Computed values

* neutral B atom interacting with a neutral Pd atom in vacuum, lowest-energy electronic solution found, classical scattering integral over the repulsive part of the pair potential, energy as ECM: scalar-relativistic CCSD(T) (remark: not checked against measurements; less sure, as one determinant describes the pair poorly) σMT(E = 100 eV) 2.28 Å², σMT(E = 300 eV) 1.37 Å², σMT(E = 1000 eV) 0.630 Å², σMT(E = 3000 eV) 0.273 Å²
* bare Ru(0001), reaction RuO4 → RuO3* + O* at a full inhibitor layer of acetylacetone (enol) (bound by Hacac → C5H7O2* + ½ H2; 2.5 per nm²), less one molecule per cell,, 1.57 nm² cell: r2SCAN+rVV10 QTAIM charge of the reacting O atom at the transition state -0.97 e
* silicon, substitutional Co (Co_Si), M_tot = 2 μ_B at q = -1, M_tot = 3 μ_B at q = -2: HSE06 + one-dimensional multiphonon theory (remark: such values missed their lab check badly, and real capture can be far faster) electron trapping cross-section at 300 K, direct multiphonon mechanism, trap charge -1 before capture 2.6e-18 cm², electron trapping cross-section at 150 K, direct multiphonon mechanism, trap charge -1 before capture 7e-19 cm², electron trapping cross-section at 450 K, direct multiphonon mechanism, trap charge -1 before capture 4.2e-18 cm², direct multiphonon electron capture coefficient at 300 K for the defect in charge state -1 5.4e-11 cm³/s, Ea of the electron capture cross section around 300 K, defect initially in charge state -1 0.04 eV
* gas-phase reaction Zr(N(CH3)2)4 + cyclo[NHSiH2NHSiH2] → Zr(NHSiH2NHSiH2N(CH3)2)(N(CH3)2)3, second reactant: a molecular model of a silazane ring of two Si; surface modeled: silicon nitride: ωB97X-D3(BJ) (remark: a structure keeps a stray imaginary mode) Si–N interatomic distance for the bond undergoing reaction in the second reactant 1.73 Å, Mayer bond order in reactant 2 of the Si–N bond involved in the reaction 1.05, Hirshfeld stockholder charge on the Si atom where the second reactant reacts 0.42 e
* aqueous cleavage of the Si-O bond of Si(CH(CH3)2)(OH)2-OSiH3 (a cluster model of a low-k film or a silane's monolayer) by HF with H3O⁺, extra explicit H2O: 3, etchant: 1 mol/L, preassociated, mechanism: associative: ωB97M-V/C-PCM//B3LYP-D4 (remark: this method missed its lab check; in ωB97M-V/SMD it lies below a neighboring minimum, so is no barrier from that side) ΔG(isolated reactants → Si–O cleavage TS4) at 25 °C 36.9 kJ/mol
* amorphous Ga-Zn oxide (Ga:Zn = 1:1), O atom (bonded to 2 Ga and 1 Zn; 2.97 Å from the defect) at an O vacancy (charge 0; the missing O was bonded to 2 Ga and 1 Zn; nearest metals Zn at 1.6 Å, Ga at 1.6 Å, Ga at 2.7 Å, Zn at 3.7 Å and Ga at 3.7 Å): r2SCAN meta-GGA (remark: not checked against measurements; a learned potential made the glass; with the core hole its sign may differ) initial-state oxygen 1s core-electron binding energy minus its mean value in the film without defects -0.02 eV, initial-state oxygen 1s core-electron binding energy minus that of the same atom without the defect -0.24 eV
* gallium antimonide [F-43m], full screw dislocation, Burgers vector 1/2⟨110⟩, line along ⟨110⟩, core structure: glide set, reconstructed with a double period, dipole array with cores 21 Å apart: HSE06 on r2SCAN geometries (remark: this method missed its lab check) HOMO position above bulk Ev, bulk bandgap 0.78 eV 0.13 eV, lowest unoccupied state above the bulk valence band maximum, for a bulk band gap of 0.78 eV 0.60 eV
* freestanding (111)-oriented cubic Fm-3m HfO2 thin film with a thickness of 5 cation layers, at +1.5% biaxial strain, bare, held to its symmetry: r2SCAN on r2SCAN+rVV10 geometries (remark: not checked against measurements) relative energy of the identically strained bulk counterpart (unstrained monoclinic P21/c bulk taken as zero) 244.0 meV per cation
* aqueous cleavage of the Si-H bond of Si-H at a corner of a ten-atom cage cut from silicon and capped with H, as on a (111) face (a cluster model of silicon) by HF, reactants plus 3 explicit H2O, etchant conc. 1 M, direct non-adduct route: ωB97M-V/SMD//B3LYP-D4 (remark: this method missed its lab check) in vacuo electronic energy contribution to the free energy of activation at 25 °C 100.5 kJ/mol, continuum solvation term of the activation Gibbs energy ΔG‡ at 25 °C -8.3 kJ/mol, ZPE part of the Gibbs barrier (25 °C) -10.7 kJ/mol, thermal enthalpy contribution to the Gibbs free energy of activation at 25 °C 4.6 kJ/mol, activation entropy term −TΔS‡ at 25 °C 41.6 kJ/mol
* amorphous SiO2 of ordinary density, built by bond switching, one Kr atom, at one cell's bottleneck, in a ring of 7 Si and 7 O atoms, centred 2.22 Å from the nearest atom of the undisturbed glass, closest contact Kr to O 2.69 Å, at the transition state: r2SCAN+rVV10 (remark: the glass is a bond-switching model) largest harmonic wavenumber of the guest species with the host immobilized 210 cm-1, 2nd highest harmonic frequency of the guest (host atoms fixed) 160 cm-1
* an isolated pair of neutral B and Ge atoms, lowest electronic state found, relative to the separate atoms: scalar-relativistic PBE0 (remark: not checked against measurements) pair interaction energy at an interatomic distance of 1.4 Å 2.485 eV, pair interaction energy at an interatomic distance of 1.5 Å 0.285 eV, pair interaction energy at an interatomic distance of 1.6 Å -1.349 eV
* homogeneous gas-phase protolytic reaction between MoBr4 and HI producing MoBr3I and HBr: PW6B95-D3(BJ)//ωB97X-D3(BJ) (remark: the same calculation in ωB97M-V missed its lab check on activation energies) transition-state enthalpy relative to the separated reactants at 298 K for the triplet pathway 47.3 kJ/mol
* Si-Si bond scission by HF(aq) in SiH2(OH)-Si(SiH3)(GeH3)2 (a molecular model of SiGe), 3 additional explicit H₂O, etchant at 1 mol L⁻¹, associative reaction path: LC-ωPBE-D3(BJ)/SMD//B3LYP-D4 (remark: this method missed its lab check) ΔG(separated reactants → reactant complex) at 25 °C 20.6 kJ/mol, free energy of TS1 with respect to the isolated reactants at 25 °C (Si–F formation with 2 H transfers) 54.5 kJ/mol, ΔG(INT1, adduct) at 25 °C relative to separated reactants 51.2 kJ/mol, ΔG‡ of TS2 (Si–Si scission, 25 °C) measured from the separated reactants 85.8 kJ/mol, ΔG(separated reactants → Int2) at 25 °C, with the bond cleaved and a new substituent on the central atom 68.4 kJ/mol, product-complex free energy at 25 °C, referenced to the free reactants -72.4 kJ/mol
* CsHg2 [Imma], r2SCAN structure, axes a < b < c: LAK + Boltzmann transport with a constant mean free path (remark: not checked against measurements) orbital MR (B ⊥ I, Bλ = 100 T nm, three-axis average) 2.6 %, orbital MR (B ⊥ I, Bλ = 1000 T nm, three-axis average) 51 %, orbital magnetoresistance with field parallel to current (average of three axes, B times mean free path = 100 T nm) 1.6 %, orbital magnetoresistance with field parallel to current (average of three axes, B times mean free path = 1000 T nm) 24 %
* amorphous In2O3, In atom (neighbours O at 2.08, 2.11, 2.14, 2.18 and 2.30 Å; nearest metal In at 3.21 Å; 2.23 Å from the defect) at an O vacancy (charge +1; the missing O was bonded to 4 In; nearest metals In at 1.9 Å, In at 2.2 Å, In at 2.2 Å, In at 2.7 Å and In at 4.0 Å): LAK on r2SCAN geometries (remark: not checked against measurements; a learned potential made the glass; it may ionize in a larger cell; the isotropic part lacks core polarization; this form is never the stable one in HSE06) isotropic hyperfine parameter a for In-115 28.0 MHz, ¹¹⁵In hyperfine coupling tensor principal component (smallest in magnitude) 19.0 MHz, intermediate-magnitude principal value of the ¹¹⁵In hyperfine tensor 21.0 MHz, ¹¹⁵In HFCC (largest-magnitude principal component) 44.0 MHz
* reaction Ru(CH3NC(CH3)NCH2)(Me-amd)(CO)2* → Ru(Me-amd)(CO)2* + CH3NC(CH3)NCH2* on Al-terminated RuAl(100), Me-amd: N,N'-dimethylacetamidinate: optB88-vdW//rev-vdW-DF2 (remark: this method puts whole depositions too far uphill) reaction energy relative to isolated adsorbed species, without coadsorbate interactions -1.19 eV